DFT results

Within r2SCAN, YbCdSn [P-62m] is found to have a Fermi-level density of states g(E_F) in the presence of SOC of 0.51 per eV per atom. Within r2SCAN, U4C2N [#166] is found to have a Fermi-level density of states g(E_F) in the presence of SOC of 1.32 per eV per atom. Within r2SCAN, Pd6RuTa2 [#12] is found to have a Fermi-level density of states g(E_F) in the presence of SOC of 0.71 per eV per atom. Within r2SCAN, AlAuV4C2 [#187] is found to have a Fermi-level density of states g(E_F) in the presence of SOC of 0.47 per eV per atom. Within r2SCAN, Pt5HfMg4 [#123] is found to have a Fermi-level density of states g(E_F) in the presence of SOC of 0.40 per eV per atom and a cohesive energy with SOC of 4.76 eV per atom. Cu2Au5In [I4/mmm] was studied in r2SCAN, where its Fermi-level density of states g(E_F) in the presence of SOC equals 0.30 per eV per atom. Within r2SCAN+rVV10, Tl4Se2S [#63] is found to have a Fermi-level density of states g(E_F) in the presence of SOC of 0.04 per eV per atom. Sn7Cu2La3 [#65] was studied in r2SCAN, where its Fermi-level density of states g(E_F) in the presence of SOC equals 0.41 per eV per atom. Within r2SCAN, MnPd4Sb [C2/m] is found to have a Fermi-level density of states g(E_F) in the presence of SOC of 0.44 per eV per atom. Within r2SCAN, SnCoSc [#129] is found to have a Fermi-level density of states g(E_F) in the presence of SOC of 0.51 per eV per atom. Within r2SCAN, Co5IrAl6 [Cmmm] is found to have a Fermi-level density of states g(E_F) in the presence of SOC of 0.17 per eV per atom and a cohesive energy with SOC of 4.87 eV per atom. Zr2CuAu [P4mm] was studied in r2SCAN, where its Fermi-level density of states g(E_F) in the presence of SOC equals 0.54 per eV per atom. ordered Ta0.2Nb0.8Mn [#123] was studied in r2SCAN, where its Fermi-level density of states g(E_F) in the presence of SOC equals 0.29 per eV per atom and its cohesive energy with SOC equals 4.92 eV per atom. Hf2Zr [Cmcm] was studied in r2SCAN, where its Fermi-level density of states g(E_F) in the presence of SOC equals 0.65 per eV per atom and its cohesive energy with SOC equals 5.87 eV per atom. Within r2SCAN+rVV10, Yb3CsSe4 [#194] is found to have a Fermi-level density of states g(E_F) in the presence of SOC of 1.40 per eV per atom. Within r2SCAN, SrPtSn [P-62m] is found to have a Fermi-level density of states g(E_F) in the presence of SOC of 0.44 per eV per atom.